Within r2SCAN+rVV10, Ga2Se2S (R3m) (remark: doubtful: the cells may differ in a second way, such as a distortion that only some of them made, so their differences needn't come from the stated change) is found to have a mean electron effective mass of 0.33 electron masses.

Within OFR2, Au3Sn (Fm-3m) is found to have a density of states within about 0.2 eV of the Fermi level of 0.197 states/eV per atom and a mean Fermi velocity of 11.68 10⁵ m/s.

ZrRhGa (P-62m) was studied in vdW-DF-C09, where its calculated band gap equals 0.0 eV.

Within r2SCAN+D3(BJ), GaSF (Amm2) (remark: doubtful: it relaxed to a cell whose proportions differ from the given one's by over 8%) is found to have a volume of 18 Å³ per atom.

Within HSE06, TaNb6VC4 (P3m1) is found to have a volume of 13 Å³ per atom.

RhPt8 (I4/mmm) (+1.5% uniaxial strain parallel to [001]) was studied in BLYP, where its calculated band gap equals 0.0 eV.

Cs2AgRhCl6 (Fm-3m) was studied in PBEsol, where its calculated smallest direct gap equals 0.444 eV.

Fe6GaGe (P4/mmm) (+3% biaxial strain parallel to (001)) was studied in PBEsol, where its density of states within about 0.2 eV of the Fermi level equals 0.568 states/eV per atom, its spin polarisation near the Fermi level equals -60.06 %, its largest spin moment on one atom equals 2.389 μB, its magnetocrystalline anisotropy (positive for an easy axis) equals -0.005 meV/atom, its magnetocrystalline anisotropy per volume (positive for an easy axis) equals -0.062 MJ/m³ and its orbital moment of the most magnetic element equals 0.056 μB.

Within r2SCAN, Co2Pt7 (P-31m) is found to have a net magnetic moment of 0.7 μB per atom.

NaMgBiI6 (P312) was studied in AM05 (remark: doubtful), where its hole mass (harmonic mean over directions) equals 1.217 m_e.

Within SCAN+rVV10, Cu2TiSe2Te (Imm2) is found to have a calculated band gap of 0.5 eV.

Within HSEsol, NiPd3InSb (P3m1) is found to have a density of states within about 0.2 eV of the Fermi level of 0.351 states/eV per atom.

Within PBEsol, YCu2BiO2Se2 (Cmm2) (Cmm2 site ordering) is found to have a hole mass (harmonic mean over directions) of 0.915 m_e and an energy relative to the P4mm order of 5.181 meV/atom.

Within HSE06, AuGa (P21/m) is found to have a calculated band gap of 0.0 eV. As measured, AuGa (B31) has a band gap of 0 eV (a metal, no gap).

brannerite-type ZnV2O6 (C2/m) (-1% uniaxial strain along [001]) was studied in PBEsol, where its hole mass (harmonic mean over directions) equals 1.219 m_e.

LiSeAsS (Cm) was studied in HSE06, where its calculated smallest direct gap equals 1.000 eV.

Within LDA, ordered Ag3Al0.5In1.5 (Cm) (remark: doubtful: it includes the strain energy of another functional's geometry) is found to have a formation energy of 0.0 eV per atom.

NbWTi4Si2C8 (Pm) was studied in r2SCAN, where its calculated band gap equals 0.0 eV.

Within PBEsol, Ti4Pt5Al (P4/mmm) (on the lattice of Ti4Ru5Al) is found to have a density of states within about 0.2 eV of the Fermi level of 1.002 states/eV per atom.

Within r2SCAN, Tl2PBi (I-42d) (applied [001]–[110] shear of +3%) is found to have a mean distance to the nearest neighbour of 2.723 Å, a shortest distance from Tl to its first shell of neighbours of 2.644 Å and a longest distance from Tl to its first shell of neighbours of 2.985 Å.

Within PBEsol, Nb4CrCuB4 (P4/m) is found to have a density of states within about 0.2 eV of the Fermi level of 0.242 states/eV per atom, a shear modulus (Hill average) of 177.6 GPa, a Young's modulus (Hill average) of 435.5 GPa, an elastic constant C11 of 451.1 GPa, an elastic constant C12 of 160.1 GPa and an elastic constant C13 of 177.5 GPa.

CaAg2S2 (P-3m1) (at 10 GPa) was studied in HSE03, where its onset of strong absorption (10 per μm) equals 3.722 eV, its reflectance at 589 nm equals 22.56 %, its refractive index at 589 nm equals 2.802, its extinction coefficient at 589 nm equals 0.132, its refractive index at 193 nm equals 2.468 and its extinction coefficient at 193 nm equals 1.774.

C4H4N8 (P21/c) (at 1 GPa) was studied in r2SCAN+D4, where its mean electron effective mass equals 1.51 electron masses.

Within PBEsol, Ba5BiPO2 (Cm) is found to have a hole mass (harmonic mean over directions) of 0.931 m_e.